cubic SrTiO3 (Pm-3m) with Ce on 12.5% of the Ti sites (2.1×10²¹ cm⁻³), periodic array of neutral dopants, at the undoped r2SCAN lattice, no spin-orbit coupling by r²SCAN (remark: not checked against measurements; forms that distort the whole host were lower) => impurity potential seen by electrons 0.09 eV from EC at a crystal momentum transfer of 0.80 Å⁻¹ (rms matrix element × V_cell) 140 eV Å³
BAs (F-43m) with S on 3.12% of the As sites (1.1×10²¹ cm⁻³), periodic array of neutral dopants, at the undoped r2SCAN lattice, no spin-orbit coupling by r²SCAN (remark: not checked against measurements) => impurity potential seen by electrons 0.01 eV from EC at a crystal momentum transfer of 0.66 Å⁻¹ (rms matrix element × V_cell) 16 eV Å³
wurtzite CdS (P6₃mc) with an Cl-for-S substitution of 6.25%, 1.2×10²¹ per cm³, neutral dopants in a periodic supercell, lattice constants fixed at the undoped r2SCAN+rVV10 values, without SOC by HSE06 on r2SCAN geometries (remark: not checked against measurements) => impurity potential seen by electrons 0.85 eV from EC at a crystal momentum transfer of 0.47 Å⁻¹ (rms matrix element × V_cell) 77 eV Å³
Ge-substituted InGaZnO4 (R3m, 11.1% of the Zn sublattice, 1.4×10²¹ cm⁻³), non-SOC calculation, crystal with distinct Ga and Zn layers, ordered array of charge-neutral dopants, local symmetry Cs, undoped lattice constants from r2SCAN by TASK on r2SCAN geometries (remark: not checked against measurements) => impurity potential seen by electrons 1.51 eV from EC at a crystal momentum transfer of 0.73 Å⁻¹ (rms matrix element × V_cell) 79 eV Å³
cubic SrTiO3 (Pm-3m) with Hf at 6.25% of the Ti positions and a dopant density of 1.0 × 10²¹ /cm³, periodic charge-neutral doping, pristine r2SCAN lattice constants, SOC not included by TASK on r2SCAN geometries (remark: not checked against measurements; forms that distort the whole host were lower) => impurity potential seen by electrons 0.09 eV from EC at a crystal momentum transfer of 0.80 Å⁻¹ (rms matrix element × V_cell) 76 eV Å³
Zn2SnO4 (P4122), with 6.25% of Zn replaced by Mo (1.5 × 10^21 cm^-3), periodic neutral impurity centers, 6 O in the first coordination shell, pristine r2SCAN lattice vectors, non-SOC calculation by HSE06 on r2SCAN geometries (remark: not checked against measurements) => impurity potential seen by electrons 1.69 eV from EC at a crystal momentum transfer of 0.81 Å⁻¹ (rms matrix element × V_cell) 12 eV Å³
MgZnO2:Al (Pmc2₁, No. 26) with Al substituting for 3.12% of the Zn (6.6×10²⁰ cm⁻³), ordered alloy supercell, periodic charge-neutral doping, pristine r2SCAN lattice constants, SOC not included by LAK on r2SCAN geometries (remark: not checked against measurements) => impurity potential seen by electrons 0.78 eV from EC at a crystal momentum transfer of 0.56 Å⁻¹ (rms matrix element × V_cell) 41 eV Å³
α-Ga2O3 (R-3c) with a 4.17% F fraction on the O sublattice (2.6×10²¹ cm⁻³), periodic charge-neutral doping, pristine r2SCAN lattice constants, SOC not included by r²SCAN (remark: not checked against measurements) => impurity potential seen by electrons 1.91 eV from EC at a crystal momentum transfer of 0.86 Å⁻¹ (rms matrix element × V_cell) 16 eV Å³
2H-MoSe2:Cl (P63/mmc, [Cl] = 5.0×10²⁰ cm⁻³, 1.56% of Se sites), no SOC, bulk layered, periodic neutral dopants at the undoped r2SCAN+rVV10 lattice constants, 3m site by r2SCAN on r2SCAN+rVV10 geometries (remark: not checked against measurements; another form is close in energy, and other methods may prefer it) => impurity potential seen by electrons 0.02 eV from EC at a crystal momentum transfer of 1.10 Å⁻¹ (rms matrix element × V_cell) 42 eV Å³
rutile GeO2 (P42/mnm) with Nb/(Nb+Ge) = 4.17% (1.5×10²¹ cm⁻³), periodic charge-neutral doping, pristine r2SCAN lattice constants, SOC not included by r²SCAN (remark: not checked against measurements) => impurity potential seen by electrons 1.54 eV from EC at a crystal momentum transfer of 0.73 Å⁻¹ (rms matrix element × V_cell) 26 eV Å³
antimony-doped diamond (Fd-3m, 1.56% of C sites substituted, 2.8×10²¹ cm⁻³), periodic charge-neutral doping, pristine r2SCAN lattice constants, SOC not included by LAK on r2SCAN geometries (remark: not checked against measurements) => impurity potential seen by electrons 0.00 eV from EC at a crystal momentum transfer of 0.88 Å⁻¹ (rms matrix element × V_cell) 47 eV Å³
Zn-site-doped InGaZnO4 (R3m, Sn/(Sn + Zn) = 4 at.%, N_Sn = 4.9×10²⁰ cm⁻³), Ga and Zn ordered into separate layers, periodic impurities in the neutral charge state, lattice vectors from r2SCAN before doping, SOC off by r²SCAN (remark: not checked against measurements) => impurity potential seen by electrons 0.80 eV from EC at a crystal momentum transfer of 0.50 Å⁻¹ (rms matrix element × V_cell) 220 eV Å³
wurtzite CdSe (P63mc) with Cl on 2.78% of the Se sites (4.9×10²⁰ cm⁻³), periodic array of neutral dopants, at the undoped r2SCAN+rVV10 lattice, no spin-orbit coupling by HSE06 on r2SCAN geometries (remark: not checked against measurements) => impurity potential seen by electrons 0.98 eV from EC at a crystal momentum transfer of 0.45 Å⁻¹ (rms matrix element × V_cell) 53 eV Å³
GaN:Zr (P63mc, [Zr] = 1.2×10²¹ cm⁻³, 2.78% of Ga sites), periodic charge-neutral doping, pristine r2SCAN lattice constants, SOC not included by LAK on r2SCAN geometries (remark: not checked against measurements) => impurity potential seen by electrons 1.21 eV from EC at a crystal momentum transfer of 0.61 Å⁻¹ (rms matrix element × V_cell) 18 eV Å³
cubic SrTiO3 (Pm-3m) with Zr at 12.5% of the Ti positions and a dopant density of 2.1 × 10²¹ /cm³, periodic charge-neutral doping, pristine r2SCAN lattice constants, SOC not included by TASK on r2SCAN geometries (remark: not checked against measurements; forms that distort the whole host were lower) => impurity potential seen by electrons 0.09 eV from EC at a crystal momentum transfer of 0.80 Å⁻¹ (rms matrix element × V_cell) 80 eV Å³
AlN:Tl (P63mc, [Tl] = 1.3×10²¹ cm⁻³, 2.78% of Al sites), periodic charge-neutral doping, pristine r2SCAN lattice constants, SOC not included by r²SCAN (remark: not checked against measurements) => impurity potential seen by electrons 0.80 eV from EC at a crystal momentum transfer of 0.63 Å⁻¹ (rms matrix element × V_cell) 43 eV Å³
Y-substituted ZnO (P63mc, Zn-site dopant fraction 1.39%, dopant density 5.9×10²⁰ cm⁻³), periodic charge-neutral doping, pristine r2SCAN lattice constants, SOC not included by LAK on r2SCAN geometries (remark: not checked against measurements) => impurity potential seen by electrons 0.54 eV from EC at a crystal momentum transfer of 0.40 Å⁻¹ (rms matrix element × V_cell) 35 eV Å³
SiC (polytype 3C, space group F-43m, dopant Se, C-site dopant occupancy 6.25%, concentration 3.0×10²¹ cm⁻³), periodic charge-neutral doping, pristine r2SCAN lattice constants, SOC not included by LAK on r2SCAN geometries (remark: not checked against measurements) => impurity potential seen by electrons 0.00 eV from EC at a crystal momentum transfer of 1.44 Å⁻¹ (rms matrix element × V_cell) 170 eV Å³
rutile GeO2 (P42/mnm) with Hf/(Hf+Ge) = 6.25% (2.2×10²¹ cm⁻³), periodic charge-neutral doping, pristine r2SCAN lattice constants, SOC not included by LAK on r2SCAN geometries (remark: not checked against measurements) => impurity potential seen by electrons 1.89 eV from EC at a crystal momentum transfer of 0.90 Å⁻¹ (rms matrix element × V_cell) 19 eV Å³
crystalline GaSb (F-43m) containing 6.25 Se_Sb impurities per hundred Sb sites (1.1×10²¹ cm⁻³), neutral dopants in a periodic supercell, lattice constants fixed at the undoped r2SCAN+rVV10 values, without SOC by HSE06 on r2SCAN geometries (remark: not checked against measurements) => impurity potential seen by electrons 0.17 eV from EC at a crystal momentum transfer of 1.03 Å⁻¹ (rms matrix element × V_cell) 98 eV Å³
Y-substituted InGaZnO4 (R3m, 11.1% of the Ga sublattice, 1.4×10²¹ cm⁻³), Ga and Zn ordered into separate layers, periodic impurities in the neutral charge state, lattice vectors from r2SCAN before doping, SOC off by r²SCAN (remark: not checked against measurements) => impurity potential seen by electrons 1.51 eV from EC at a crystal momentum transfer of 0.73 Å⁻¹ (rms matrix element × V_cell) 53 eV Å³
InGaZnO4 (R3m) with Sc on 11.1% of the Ga sites (1.4×10²¹ cm⁻³), crystal with Ga and Zn in separate layers, periodic array of neutral dopants, at the undoped r2SCAN lattice, no spin-orbit coupling by HSE06 on r2SCAN geometries (remark: not checked against measurements) => impurity potential seen by electrons 1.51 eV from EC at a crystal momentum transfer of 0.73 Å⁻¹ (rms matrix element × V_cell) 57 eV Å³
InP:B (F-43m, N_B = 3.1×10²⁰ cm⁻³, 1.56% of In sites), neutral dopants in a periodic supercell, lattice constants fixed at the undoped r2SCAN+rVV10 values, without SOC by TASK on r2SCAN geometries (remark: not checked against measurements) => impurity potential seen by electrons 0.88 eV from EC at a crystal momentum transfer of 0.93 Å⁻¹ (rms matrix element × V_cell) 250 eV Å³
cubic ZnS (F-43m) with Br on 6.25% of the S sites (1.6×10²¹ cm⁻³), periodic array of neutral dopants, at the undoped r2SCAN lattice, no spin-orbit coupling by LAK on r2SCAN geometries (remark: not checked against measurements) => impurity potential seen by electrons 1.21 eV from EC at a crystal momentum transfer of 1.17 Å⁻¹ (rms matrix element × V_cell) 14 eV Å³